{"formula": "AlPd6Sb", "sg": "#38", "xc": "r2SCAN meta-GGA", "density of states within about 0.4 eV of the Fermi level [states/eV per atom]": 0.432}
{"formula": "ordered Mg3Pd4Sb0.5As0.5", "sg": "#10", "case": "under biaxial strain of +1% in the (001) plane", "xc": "OFR2", "density of states within about 0.4 eV of the Fermi level [states/eV per atom]": 0.346}
{"formula": "RuTi6TeSe", "sg": "#174", "xc": "DFT (PBEsol)", "density of states within about 0.4 eV of the Fermi level [states/eV per atom]": 0.951}
{"formula": "Au2Ca4S", "sg": "#11", "xc": "r2SCAN meta-GGA", "density of states within about 0.4 eV of the Fermi level [states/eV per atom]": 0.496}
{"formula": "Ni2Sc7Te2", "sg": "#44", "xc": "OFR2", "density of states within about 0.4 eV of the Fermi level [states/eV per atom]": 0.883}
{"formula": "WNb2ReSe8", "sg": "#25", "xc": "r²SCAN+rVV10", "density of states within about 0.4 eV of the Fermi level [states/eV per atom]": 0.262}
{"formula": "AuSbAs", "sg": "#198", "xc": "r2SCAN meta-GGA", "density of states within about 0.4 eV of the Fermi level [states/eV per atom]": 0.387, "shear modulus (Hill average) [GPa]": 30.83, "Young's modulus (Hill average) [GPa]": 83.03, "elastic constant C11 [GPa]": 143.7, "elastic constant C12 [GPa]": 63.40, "elastic constant C44 [GPa]": 25.82}
{"formula": "ordered CaNiSi0.75Ge0.25", "sg": "#146", "case": "(0001) biaxial strain, ε_∥ = +4.5%, ε_⊥ = 0", "xc": "HISS", "density of states within about 0.4 eV of the Fermi level [states/eV per atom]": 0.246, "energy relative to the unstrained cell [meV/atom]": 40.27, "mean in-plane stress, positive in tension [GPa]": 6.750}
{"formula": "MnRuLaSi2", "sg": "#119", "xc": "HSE06 hybrid DFT", "density of states within about 0.4 eV of the Fermi level [states/eV per atom]": 0.290, "spin polarisation near the Fermi level [%]": 15.89, "largest spin moment on one atom [μB]": 3.710}
{"formula": "Ti3GaC2", "sg": "P63/mmc", "xc": "r²SCAN-L", "density of states within about 0.4 eV of the Fermi level [states/eV per atom]": 0.301}
{"formula": "In2B4P3Sb3", "sg": "#156", "xc": "DFT (PBEsol)", "density of states within about 0.4 eV of the Fermi level [states/eV per atom]": 0.208}
{"formula": "Pt3TaSe8", "sg": "#12", "case": "uniaxial strain ∥ [001]: +1.6%, transverse dimensions constant", "xc": "HSE06+D3(BJ)", "density of states within about 0.4 eV of the Fermi level [states/eV per atom]": 0.232, "energy relative to the unstrained cell [meV/atom]": 2.614, "uniaxial stress, positive in tension [GPa]": 2.523}